First-principles data

YHf$_{5}$N$_{6}$ (C2/m, no. 12), (010) surface, 4.8 Å film
functional: PBEsol
surface energy: 3.41 J/m2

Ge3Te4 (C2/m), (001) surface, 12.4 Å film
functional: HSE06
remark: doubtful: it includes the strain energy of another functional's geometry
surface energy: 0.08 J/m2

ScRhPtSn (I$\bar{4}$m2, no. 119), (100) surface, 6.3 Å film
functional: mBEEF
remark: doubtful: it includes the strain energy of another functional's geometry
surface energy: 1.47 J/m2

Ba$_{4}$Ca$_{3}$MgGe$_{4}$ (Pm, no. 6)
functional: PET-OMAD-S (machine-learned potential)
shear modulus (Hill average): 18.19 GPa
Young's modulus (Hill average): 45.65 GPa
highest zone-centre vibration of the computed cell: 200.7 cm⁻¹
energy of mixing from BaCaGe and BaMgGe in the Pnma structure: 4.867 meV/atom
Poisson's ratio (Hill average): 0.255
longitudinal speed of sound in a polycrystal: 3.541 km/s

La$_{4}$Ni$_{3}$Pb$_{4}$ (R3, no. 146), K$_\text{La}$ (7-fold site), 1 in 12
functional: r²SCAN+SOC
density of states within about 0.4 eV of the Fermi level: 0.644 states/eV per atom

Y$_{8}$CP$_{3}$Se$_{3}$ (R$\bar{3}$m, no. 166)
functional: PBEsol
density of states within about 0.4 eV of the Fermi level: 0.484 states/eV per atom

Ag2MnCr2S6 (C2/m), (010) surface, 10.2 Å film
functional: PBEsol
ionization potential: 4.90 eV

Mg$_{4}$AgGa$_{5}$ (P4/mmm, no. 123)
functional: PET-OMat-S (machine-learned potential)
volume: 18.8 Å³/atom

Ta4NbWP6 (Imm2), neutral P vacancy (V_P) (next to 1 Nb and 5 Ta), 36-atom cell, μ_i = μ_i(pure element)
functional: r²SCAN
formation energy: 4.60 eV

FeCu2Al4 (R-3m), (0001) surface, 19.7 Å film
functional: PBEsol
mean distance to the nearest neighbour: 2.460 Å
distance between the film's outermost nuclei: 18.05 Å
shortest distance between two atoms: 2.435 Å

TiMo$_{3}$C$_{2}$N$_{2}$ (P3m1, no. 156), neutral Vac$_\text{Mo}$ (site 3 of 3), 32-atom cell, from the pure elements
functional: HSE06
remark: doubtful: it includes the strain energy of another functional's geometry
formation energy: 3.75 eV

Ti2Ru3Ni2Al3 (P4mm)
functional: PBEsol
lowest optical phonon at the zone centre (negative if imaginary): 76.95 cm⁻¹